DFT results

| Compound | Space group | System | observed | Method | Remark | Result |
|---|---|---|---|---|---|---|
| Li2SnN2 | P-3m1 | +1% uniaxial strain along [0001] | - | PET-OMat-S (machine-learned potential) | - | volume 10.4 Å³/atom |
| HfVB2 | Pmc2_1 | - | - | PBE | - | density of states within about 0.2 eV of the Fermi level 0.376 states/eV per atom |
| CSi5 | I-4m2 | - | - | GFN1-xTB (tight binding) | - | volume 17.9 Å³/atom |
| ordered W0.5Mo0.5S1.5Se0.5 | P3m1 | +2% biaxial strain in the (0001) plane | - | r2SCAN+D3(BJ)-ATM | - | volume 19.4 Å³/atom |
| Ag2Mg2CS | P4mm | - | - | AM05 | - | volume 17.6 Å³/atom |
| Hf4SO7 | P1 | - | - | LDA | - | energy of formation -3.61 eV/atom |
| ReO3-type WO3 | - | -0.8% biaxial strain in the (110) plane | WO3 (P21/c): band gap = 2.7 eV (n-type) | WC | - | calculated band gap 0.41 eV |
| RuNi3Si4 | Pm | - | - | LDA | - | density of states within about 0.2 eV of the Fermi level 0.224 states/eV per atom |
| PtPdSi | P4_2/mmc | - | - | r2SCAN | - | calculated band gap 0.00 eV |
| InAlSe3 | R-3c | at 6 GPa | - | PBE | - | change in volume -8.531 % |
| zinc-blende CuBr | - | +0.8% uniaxial strain along [110] | - | PBEsol | - | lowest optical phonon at the zone centre (negative if imaginary) 142.5 cm⁻¹ |
| ordered MoSSe0.5Te0.5 | P3m1 | +3% biaxial strain in the (0001) plane | - | LDA | doubtful: the gap is so narrow that the bands may be crossed or inverted | calculated smallest direct gap 0.963 eV |
| defect chalcopyrite CdGa2Se4 | I-4 | +1% biaxial strain in the (110) plane | - | GLLB-SC | - | hole mass (harmonic mean over directions) 0.411 m_e |
| CrNbCN | R3m | - | - | PBE+D2 | - | mean Fermi velocity 3.971 10⁵ m/s; largest spin moment on one atom 1.782 μB |
| SnReSe4 | P2/m | - | - | rev-vdW-DF2 | - | density 7.404 g/cm³; mean distance to the nearest neighbour 2.556 Å; lattice constant a 5.575 Å; lattice constant b 3.623 Å; lattice constant c 6.903 Å; β of the conventional cell 92.96 ° |
| Y2ZnO4 | R3m | -4.5% biaxial strain in the (11-20) plane | - | PBE | - | lattice constant a 3.586 Å; lattice constant c 25.53 Å; density 5.146 g/cm³; mean distance to the nearest neighbour 2.088 Å; shortest distance from Y to its first shell of neighbours 2.129 Å; longest distance from Y to its first shell of neighbours 2.479 Å |
| NbMn2Al | Fm-3m | - | - | AM05 | - | net moment 0.50 μB/atom |
| SnHgSeTe | R3m | - | - | PET-OMAD-S (machine-learned potential) | - | lowest optical phonon at the zone centre (negative if imaginary) 61.31 cm⁻¹ |
| cubic CaZrO3 | Pm-3m | - | - | LDA | doubtful | hole mass (harmonic mean over directions) 1.226 m_e |
| ordered Hg0.5Zn0.5Se | P6_3mc | - | - | PBEsol | - | elastic constant C44 17.48 GPa; Poisson's ratio (Hill average) 0.348; longitudinal speed of sound in a polycrystal 3.434 km/s; transverse speed of sound in a polycrystal 1.656 km/s; elastic Debye temperature 188.1 K |
| ordered W0.5Mo0.5PCl | P-6m2 | - | - | PBE+D3(BJ) | - | density of states within about 0.2 eV of the Fermi level 0.673 states/eV per atom |
| AlYO3 | P3m1 | - | - | WC | - | calculated band gap 2.86 eV |
| InAl5P6 | P3m1 | - | - | PBEsol | without LO-TO splitting | top optical phonon 471 cm-1 |
| Ba2TiTaO6 | P4/mmm | +2% biaxial strain in the (001) plane, other dimensions held | - | RPBE | - | density of states within about 0.2 eV of the Fermi level 0.258 states/eV per atom; spin polarisation near the Fermi level 22.91 %; largest spin moment on one atom 0.387 μB |
| 4H-ZnS | P63mc | +1.6% biaxial strain in the (0001) plane | unstrained ZnS (4H, P63mc): band gap = 3.85 eV | PBEsol | - | calculated band gap 1.99 eV |
| Ru2PtAg | P3m1 | - | - | PET-MAD-S 1.6 (machine-learned potential) | - | volume 14.8 Å³/atom |
| LiBe2BO3F2 | R32 | - | - | r2SCAN+D3(BJ) | - | energy of formation -2.88 eV/atom |
| ordered CdS0.5Se0.5 | P-4m2 | - | - | revPBE | without LO-TO splitting | top optical phonon 230 cm-1 |
| Mo2Re2ZnAl | Cm | +2.4% biaxial strain in the (100) plane | - | PBEsol | - | density of states within about 0.2 eV of the Fermi level 0.599 states/eV per atom; energy relative to the unstrained cell 16.63 meV/atom; mean in-plane stress, positive in tension 7.532 GPa |
| Li4YSbO6 | C2 | - | - | PBEsol | - | mean distance from the Sb site to its 6 nearest neighbours 2.010 Å |
| GaBAs2 | R3m | +2% biaxial strain in the (10-10) plane | - | PBE+D3 | without LO-TO splitting | top optical phonon 605 cm-1 |
| CaGa2P2 | P6_3/mmc | +2.4% biaxial strain in the (0001) plane, other dimensions held | - | PBE | - | mean distance to the nearest neighbour 2.588 Å; shortest distance from Ca to its first shell of neighbours 2.971 Å; longest distance from Ca to its first shell of neighbours 2.971 Å |